First-principles data

- Sr2ZnO2Se [R3m, no. 160]: HSE06 hybrid DFT calculated min. direct gap 3.36 eV, calculated fundamental gap including spin–orbit effects 3.22 eV
- BaSr4O5 [R-3m, no. 166]: HSE06 hybrid DFT calculated min. direct gap 4.50 eV
- In4ZrSe6 [P-3m1, no. 164]: HSE06 hybrid DFT calculated min. direct gap 1.37 eV, calculated fundamental gap including spin–orbit effects 0.95 eV
- ThSiC2 [I-42d]: HSE06 hybrid DFT calculated min. direct gap 0.91 eV, calculated fundamental gap including spin–orbit effects 0.86 eV